Calculated properties

| Crystal | Symmetry | System | Method | Remark | top zone-centre optical mode [cm⁻¹] |
|---|---|---|---|---|---|
| PbLiCa | I4/mmm, tetragonal | - | hybrid DFT (HSE06) | without LO-TO splitting | 347 |
| AlInCu$_2$Se$_4$ | I$\bar{4}$, tetragonal | under biaxial strain of +0.75% in the (001) plane | DFT (r2SCAN) | without LO-TO splitting | 342 |
| AlNbTiC | P6$_3$mc, hexagonal | - | DFT-PBEsol | without LO-TO splitting | 660 |
| Sn$_4$Cu$_2$Ni | C2/m, monoclinic | under uniaxial strain of +2% in the [001] direction, other dimensions fixed | DFT-PBEsol | without LO-TO splitting | 222 |
| AuLaAs | P3m1, trigonal | - | SevenNet-0 (machine-learned potential) | doubtful; without LO-TO splitting | 150 |
| B19 AuTi martensite | - | under biaxial strain of +1% in the (001) plane | DFT-PBEsol | without LO-TO splitting | 228 |
| ScYLa$_2$O$_6$ | P$\bar{6}$m2, hexagonal | - | DFT-PBEsol | without LO-TO splitting | 640 |
| Pd$_4$Mo | R$\bar{3}$m, rhombohedral | - | SevenNet-0 (machine-learned potential) | without LO-TO splitting | 238 |